DFT results

According to evGW0@r²SCAN, Ba3Hf2O7 (I4/mmm) (+0.75% biaxial strain in the (100) plane) has a theoretical band gap of 5.0 eV. At the HSE06 level, AgBr6LiPb2 (R3) (on the lattice of LiAgPb2Cl6) shows a theoretical band gap of 3.8 eV. At the HSE06 level, zinc-blende gallium antimonide (at 4.5 GPa) shows a theoretical band gap of 1.2 eV. Measurements on GaSb (cubic, F-43m) at ambient pressure find a band gap of 0.72 eV (300 K). According to HISS, Sb2Se5Sn (P1) (-2.4% biaxial strain in the (001) plane, other dimensions held) has a theoretical band gap of 2.3 eV. At the HSE06 level, AlCuInLiTe4 (I-4) shows a theoretical band gap of 2.1 eV. According to HSE06@PBE, ordered Cd0.5Hg0.5S (P3m1) (+2.4% biaxial strain in the (0001) plane) has a theoretical band gap of 1.1 eV. According to DD-r²SCANH, Al2Ca2Se5 (P-3m1) has a theoretical band gap of 2.4 eV. According to r2SCAN, Be4Cd2OSTe4 (C2) has a theoretical band gap of 1.2 eV. According to evGW0@PBEsol, AgLiSe3SiTeZn (P1) has a theoretical band gap of 1.9 eV. At the LDA level, GeO4Pb (I41md) shows a theoretical band gap of 0.0 eV. According to r2SCAN, AgAlZr (I4mm) has a theoretical band gap of 0.0 eV. At the PBEsol level, Pd4Ru2Sc3Zr3 (I4/mmm) (-0.8% biaxial strain in the (110) plane) shows a theoretical band gap of 0.0 eV.